First-principles data

r²SCAN+rVV10 on rescaled rev-vdW-DF2 geometries run on NbSi₂(101̄2) slab with one P atom substituted at the Nb site 3.3 Å below its Si-terminated surface, relaxed P position: off-site (remark: the same calculation in rev-vdW-DF2 missed its lab check on pure metals; metastable, as a structure with a displaced host atom lies lower) finished: formation energy of substitutional P at the Nb site relative to PH₃(g) − 3/2 H₂(g) and Nb(s) = 3.52 eV
r²SCAN+rVV10 on rescaled rev-vdW-DF2 geometries run on W in place of one N atom 4.8 Å below the N-terminated ε-TaN(10-11) surface, W relaxes off the site (remark: the same calculation in rev-vdW-DF2 missed its lab check on pure metals; metastable, as a structure with a displaced host atom lies over 1 eV lower) finished: substitution energy (W taken from solid W, N returned to gaseous NH3 minus 3/2 H2) = 10.36 eV
RPBE on rescaled rev-vdW-DF2 geometries run on As_Si defect 2.5 Å beneath the Ni/Si-terminated (111) surface of NiSi, axes chosen so that b < a < c (remark: the same calculation in rev-vdW-DF2 missed its lab check on pure metals) finished: formation energy of substitutional As at the Si site relative to AsH₃(g) − 3/2 H₂(g) and Si(s) = 0.34 eV, ΔE_seg (this site minus the equivalent site at 4.9 Å depth) = 0.01 eV
r²SCAN+rVV10 on rescaled rev-vdW-DF2 geometries run on single As_Si defect 1.9 Å beneath the Si-terminated TaSi₂(101̄2) surface (remark: the same calculation in rev-vdW-DF2 missed its lab check on pure metals) finished: formation energy of substitutional As at the Si site relative to AsH₃(g) − 3/2 H₂(g) and Si(s) = -0.30 eV, ΔE_seg (this site minus the equivalent site at 4.2 Å depth) = -0.13 eV